trigonal TiVCSi (space group P-3m1); PET-OMAD-S (machine-learned potential); elastic constant C<sub>44</sub> 170.8 GPa; Poisson's ratio (Voigt–Reuss–Hill average) 0.220; polycrystalline longitudinal sound velocity 8.440 km/s; aggregate shear-wave velocity V<sub>S</sub> 5.057 km/s; θ<sub>D</sub>^el 731.9 K
tetragonal ZnTl<sub>2</sub>Se<sub>4</sub> (space group P-42m); PBEsol; elastic constant C<sub>44</sub> 25.13 GPa; Poisson's ratio (Voigt–Reuss–Hill average) 0.291; polycrystalline longitudinal sound velocity 2.852 km/s; aggregate shear-wave velocity V<sub>S</sub> 1.549 km/s; θ<sub>D</sub>^el 170.3 K
cubic Ag<sub>3</sub>Ga (space group Pm-3m); PBEsol; elastic constant C<sub>44</sub> 45.93 GPa; Poisson's ratio (Voigt–Reuss–Hill average) 0.388; polycrystalline longitudinal sound velocity 3.834 km/s; aggregate shear-wave velocity V<sub>S</sub> 1.643 km/s; θ<sub>D</sub>^el 217.6 K
rhombohedral Mg<sub>2</sub>Zn<sub>5</sub>Te<sub>7</sub> (space group R3m); PET-OMat-S (machine-learned potential); elastic constant C<sub>44</sub> 13.55 GPa; Poisson's ratio (Voigt–Reuss–Hill average) 0.314; polycrystalline longitudinal sound velocity 3.576 km/s; aggregate shear-wave velocity V<sub>S</sub> 1.861 km/s; θ<sub>D</sub>^el 197.4 K
tetragonal InSc<sub>3</sub>Ag<sub>2</sub> (space group P4/mmm); PET-MAD-S 1.6 (machine-learned potential); elastic constant C<sub>44</sub> 49.89 GPa; Poisson's ratio (Voigt–Reuss–Hill average) 0.301; polycrystalline longitudinal sound velocity 4.295 km/s; aggregate shear-wave velocity V<sub>S</sub> 2.291 km/s; θ<sub>D</sub>^el 277.3 K
cubic HgTl (space group Pm-3m); PBEsol; elastic constant C<sub>44</sub> 6.52 GPa; Poisson's ratio (Voigt–Reuss–Hill average) 0.468
rhombohedral ordered ZnS<sub>0.2</sub>Te<sub>0.8</sub> (space group R3m); Stillinger-Weber (force field); elastic constant C<sub>44</sub> 23.16 GPa; Poisson's ratio (Voigt–Reuss–Hill average) 0.329; polycrystalline longitudinal sound velocity 4.395 km/s; aggregate shear-wave velocity V<sub>S</sub> 2.218 km/s; θ<sub>D</sub>^el 248.3 K
tetragonal Mg<sub>4</sub>PdCu (space group I422); PET-OMat-S (machine-learned potential); elastic constant C<sub>44</sub> 27.54 GPa; Poisson's ratio (Voigt–Reuss–Hill average) 0.325
InGa5P4As2 (space group P3m1); PET-OMat-S (machine-learned potential); elastic constant C<sub>44</sub> 34.93 GPa; Poisson's ratio (Voigt–Reuss–Hill average) 0.248; hardness (Vickers, empirical estimate) 5.939 GPa; polycrystalline longitudinal sound velocity 5.112 km/s; aggregate shear-wave velocity V<sub>S</sub> 2.959 km/s; θ<sub>D</sub>^el 345.3 K
trigonal Cd<sub>6</sub>SSe<sub>4</sub>Te (space group P3m1); PBEsol; elastic constant C<sub>44</sub> 12.49 GPa; Poisson's ratio (Voigt–Reuss–Hill average) 0.370; polycrystalline longitudinal sound velocity 3.532 km/s; aggregate shear-wave velocity V<sub>S</sub> 1.602 km/s; θ<sub>D</sub>^el 176.1 K
rhombohedral Cd<sub>6</sub>ZnS<sub>2</sub>Se<sub>5</sub> (space group R3m); PET-OMAD-S (machine-learned potential); elastic constant C<sub>44</sub> 13.85 GPa; Poisson's ratio (Voigt–Reuss–Hill average) 0.365; polycrystalline longitudinal sound velocity 3.749 km/s; aggregate shear-wave velocity V<sub>S</sub> 1.729 km/s; θ<sub>D</sub>^el 195.0 K
ZnCd4In2S8 (space group I-4m2); PET-OMAD-S (machine-learned potential); elastic constant C<sub>44</sub> 28.27 GPa; maximum phonon frequency at Γ (simulation cell) 323.8 cm-1; Zn<sub>5</sub>In<sub>2</sub>S<sub>8</sub>–Cd<sub>5</sub>In<sub>2</sub>S<sub>8</sub> mixing energy (I-4m2 endmembers as reference) 3.993 meV atom⁻¹; Poisson's ratio (Voigt–Reuss–Hill average) 0.320; polycrystalline longitudinal sound velocity 3.934 km/s; aggregate shear-wave velocity V<sub>S</sub> 2.025 km/s
tetragonal Cu<sub>4</sub>TiTe<sub>4</sub> (space group I-42m); PET-OMat-S (machine-learned potential); elastic constant C<sub>44</sub> 28.35 GPa; Poisson's ratio (Voigt–Reuss–Hill average) 0.297; polycrystalline longitudinal sound velocity 3.696 km/s; aggregate shear-wave velocity V<sub>S</sub> 1.984 km/s; θ<sub>D</sub>^el 228.2 K
rhombohedral ordered HgS<sub>0.6</sub>Se<sub>0.2</sub>Te<sub>0.2</sub> (space group R3m); PET-OMat-S (machine-learned potential); elastic constant C<sub>44</sub> 11.96 GPa; Poisson's ratio (Voigt–Reuss–Hill average) 0.353; polycrystalline longitudinal sound velocity 2.857 km/s; aggregate shear-wave velocity V<sub>S</sub> 1.363 km/s; θ<sub>D</sub>^el 147.6 K
tetragonal CaPtFeSi<sub>2</sub> (space group I-4m2); PET-OMat-S (machine-learned potential); elastic constant C<sub>44</sub> 74.91 GPa; Poisson's ratio (Voigt–Reuss–Hill average) 0.253; polycrystalline longitudinal sound velocity 5.617 km/s; aggregate shear-wave velocity V<sub>S</sub> 3.228 km/s; θ<sub>D</sub>^el 420.7 K
tetragonal HfTiPdCu (space group P4mm); PET-OMat-S (machine-learned potential); elastic constant C<sub>44</sub> 81.25 GPa; Poisson's ratio (Voigt–Reuss–Hill average) 0.301; polycrystalline longitudinal sound velocity 4.615 km/s; aggregate shear-wave velocity V<sub>S</sub> 2.463 km/s; θ<sub>D</sub>^el 322.9 K
Rb2KTeH (space group P4/mmm); PET-OMat-S (machine-learned potential); elastic constant C<sub>44</sub> 8.41 GPa; Poisson's ratio (Voigt–Reuss–Hill average) 0.227; polycrystalline longitudinal sound velocity 2.837 km/s; aggregate shear-wave velocity V<sub>S</sub> 1.687 km/s; θ<sub>D</sub>^el 170.3 K
rhombohedral BeHgMg<sub>2</sub>S<sub>4</sub> (space group R3m); SevenNet-l3i5 (machine-learned potential); elastic constant C<sub>44</sub> 15.58 GPa; Poisson's ratio (Voigt–Reuss–Hill average) 0.368; polycrystalline longitudinal sound velocity 4.608 km/s; aggregate shear-wave velocity V<sub>S</sub> 2.108 km/s; θ<sub>D</sub>^el 253.3 K
tetragonal MoAlC (space group P4/nmm); PET-MAD-S 1.6 (machine-learned potential); elastic constant C<sub>44</sub> 30.16 GPa; Poisson's ratio (Voigt–Reuss–Hill average) 0.350; polycrystalline longitudinal sound velocity 6.714 km/s; aggregate shear-wave velocity V<sub>S</sub> 3.224 km/s; θ<sub>D</sub>^el 465.8 K
trigonal Ga<sub>7</sub>AlN<sub>5</sub>As<sub>3</sub> (space group P3m1); SevenNet-0 (machine-learned potential); elastic constant C<sub>44</sub> 27.17 GPa; Poisson's ratio (Voigt–Reuss–Hill average) 0.354; hardness (Vickers, empirical estimate) 3.296 GPa; polycrystalline longitudinal sound velocity 4.265 km/s; aggregate shear-wave velocity V<sub>S</sub> 2.025 km/s; θ<sub>D</sub>^el 270.4 K
tetragonal Li<sub>2</sub>Mg<sub>2</sub>SbBi (space group P4mm); PET-OMat-S (machine-learned potential); elastic constant C<sub>44</sub> 8.15 GPa; Poisson's ratio (Voigt–Reuss–Hill average) 0.305; polycrystalline longitudinal sound velocity 2.994 km/s; aggregate shear-wave velocity V<sub>S</sub> 1.587 km/s; θ<sub>D</sub>^el 180.4 K
cubic NbMn<sub>4</sub>Pb (space group F-43m); HSE12s; elastic constant C<sub>44</sub> 40.91 GPa; maximum site-projected spin moment 4.401 μB; Poisson's ratio (Voigt–Reuss–Hill average) 0.283; polycrystalline longitudinal sound velocity 3.718 km/s; aggregate shear-wave velocity V<sub>S</sub> 2.047 km/s; θ<sub>D</sub>^el 250.7 K
trigonal KLiCdTe<sub>2</sub> (space group P3m1); PET-MAD-S 1.6 (machine-learned potential); elastic constant C<sub>44</sub> 11.20 GPa; Poisson's ratio (Voigt–Reuss–Hill average) 0.282; polycrystalline longitudinal sound velocity 3.064 km/s; aggregate shear-wave velocity V<sub>S</sub> 1.689 km/s; θ<sub>D</sub>^el 176.9 K
tetragonal Mn<sub>2</sub>CoIn (space group P4mm); MACE-MPA-0 (machine-learned potential); elastic constant C<sub>44</sub> 88.50 GPa; Poisson's ratio (Voigt–Reuss–Hill average) 0.251; polycrystalline longitudinal sound velocity 4.165 km/s; aggregate shear-wave velocity V<sub>S</sub> 2.403 km/s; θ<sub>D</sub>^el 331.4 K